First-principles data

## ZnGa2S2TeSe in P1
SevenNet-l3i5 (machine-learned potential) results
formation energy from the elements: -0.60 eV atom⁻¹

## ScSnIO6 in P312
MACE-MPA-0 (machine-learned potential) results
formation energy from the elements: -1.65 eV atom⁻¹

## ordered AlP0.5As0.5 in P-3m1
r2SCAN results
formation energy from the elements: -0.36 eV atom⁻¹

## LuCo in Cmcm
MACE-MPA-0 (machine-learned potential) results
formation energy from the elements: -0.26 eV atom⁻¹

## TaNi3 in P21/m
OFR2 results
remark: doubtful: it includes the strain energy of another functional's geometry
formation energy from the elements: -0.36 eV atom⁻¹

## CBrN in I4mm
RPA@r2SCAN results
formation energy from the elements: 0.46 eV atom⁻¹
experimental value: CBrN (Pmmn): formation enthalpy = 33.58 kcal/mol (298 K)

## ordered HgSnS1.5Te0.5 in P4mm
HSE06 results
remark: doubtful: it includes the strain energy of another functional's geometry
formation energy from the elements: -0.17 eV atom⁻¹

## TaRh6Al5 in Cmmm
PBEsol results
formation energy from the elements: -0.94 eV atom⁻¹

## SmNiRuGe2 in I-4m2
r2SCAN results
formation energy from the elements: -0.63 eV atom⁻¹

## Pt2NiZn in Pmmm, magnetic ordering: ferromagnetic
r2SCAN results
formation energy from the elements: -0.36 eV atom⁻¹

## Ba2CaB2O6 in R-3m
PBEsol results
formation energy from the elements: -2.93 eV atom⁻¹

## Hf3SSe3Te2 in Cm
r2SCAN+rVV10 results
remark: doubtful: it includes the strain energy of another functional's geometry
formation energy from the elements: -1.40 eV atom⁻¹